{"compound": "Sr3AlAs3", "space_group": "Cmce", "method": "r2SCAN+rVV10", "volumetric mass density [g/cc]": 4.29, "E_compound − E_competing phases [meV/atom]": -41, "energy of cohesion [eV/atom]": 3.96, "experiment": "Sr3AlAs3 (orthorhombic): density = 4.29 g/cm³ (200 K, from X-ray cell)"}
{"compound": "aluminium sulphide", "space_group": "No. 166", "method": "vdW-DF-cx", "volumetric mass density [g/cc]": 2.73, "E_compound − E_competing phases [meV/atom]": 55, "experiment": "Al2S3 (hexagonal, P63mc): density = 2.37 g/cm³"}
{"compound": "A15 Nb₃Ir", "method": "r2SCAN", "volumetric mass density [g/cc]": 11.46, "E_compound − E_competing phases [meV/atom]": -115, "energy of cohesion [eV/atom]": 7.09, "D(EF) [per eV per atom]": 0.54, "experiment": "density = 11.52 g/cm³"}
{"compound": "V₂AlN", "space_group": "No. 194", "method": "r2SCAN", "volumetric mass density [g/cc]": 5.08, "E_compound − E_competing phases [meV/atom]": 33, "energy of cohesion [eV/atom]": 5.33, "D(EF) [per eV per atom]": 0.50}
{"compound": "Rb2NaYCl6", "space_group": "Fm-3m", "method": "r2SCAN", "volumetric mass density [g/cc]": 2.73, "E_compound − E_competing phases [meV/atom]": 13, "energy of cohesion [eV/atom]": 3.87}
{"compound": "AlB2-type VB2", "space_group": "P6/mmm", "method": "r2SCAN", "volumetric mass density [g/cc]": 5.18, "energy of cohesion [eV/atom]": 6.46, "D(EF) [per eV per atom]": 0.394, "experiment": "density = 5.1 g/cm³ (hexagonal, X-ray), cohesive energy = 438.2 kcal/mol (derived from the formation enthalpy)"}
{"compound": "δ-tantalum mononitride", "space_group": "No. 225", "method": "r2SCAN", "volumetric mass density [g/cc]": 15.24, "E_compound − E_competing phases [meV/atom]": 397, "energy of cohesion [eV/atom]": 7.33, "D(EF) [per eV per atom]": 0.37, "experiment": "density = 15.6 g/cm³ (δ, fcc); TaN (hexagonal, P-62m): cohesive energy = 7.8 eV per atom (atomization enthalpy at 298 K, thermochemical cycle)"}
{"compound": "TiVB₂", "space_group": "No. 38", "method": "r2SCAN", "volumetric mass density [g/cc]": 5.14, "E_compound − E_competing phases [meV/atom]": 17, "energy of cohesion [eV/atom]": 6.33, "D(EF) [per eV per atom]": 0.47}
{"compound": "LaAgSb₂", "space_group": "No. 129", "method": "r2SCAN", "volumetric mass density [g/cc]": 7.57, "E_compound − E_competing phases [meV/atom]": -60, "energy of cohesion [eV/atom]": 3.82, "D(EF) [per eV per atom]": 0.17}
{"compound": "HfTi2P", "space_group": "Cmcm", "method": "r2SCAN", "volumetric mass density [g/cc]": 7.66, "E_compound − E_competing phases [meV/atom]": -23, "energy of cohesion [eV/atom]": 5.72, "D(EF) [per eV per atom]": 0.71}
{"compound": "Tm₇Ta₈AgC₁₆", "space_group": "No. 2", "system": "spin polarization neglected", "method": "r2SCAN", "volumetric mass density [g/cc]": 11.98, "D(EF) [per eV per atom]": 0.216}
{"compound": "Ti₂NbPd", "space_group": "No. 123", "method": "r2SCAN", "volumetric mass density [g/cc]": 7.47, "E_compound − E_competing phases [meV/atom]": 16, "energy of cohesion [eV/atom]": 5.30, "D(EF) [per eV per atom]": 0.78}
{"compound": "Y₃Ag₄Al₄", "space_group": "No. 71", "method": "r2SCAN", "volumetric mass density [g/cc]": 5.86, "E_compound − E_competing phases [meV/atom]": 83, "energy of cohesion [eV/atom]": 3.84, "D(EF) [per eV per atom]": 0.75}
{"compound": "KWSbO₆", "space_group": "No. 46", "method": "r2SCAN+rVV10", "volumetric mass density [g/cc]": 5.39, "E_compound − E_competing phases [meV/atom]": -16, "energy of cohesion [eV/atom]": 5.32, "experiment": "KWSbO6 (pyrochlore-related, Fd-3m): density = 5.4886 g/cm³ (powder, calculated from X-ray cell)"}
{"compound": "La6WO12", "space_group": "R-3", "method": "r2SCAN+rVV10", "volumetric mass density [g/cc]": 6.66, "energy of cohesion [eV/atom]": 7.12}
{"compound": "Sr₃Hg₂Tl", "space_group": "No. 65", "method": "r2SCAN+rVV10", "volumetric mass density [g/cc]": 7.70, "E_compound − E_competing phases [meV/atom]": 0, "energy of cohesion [eV/atom]": 2.19, "D(EF) [per eV per atom]": 0.56}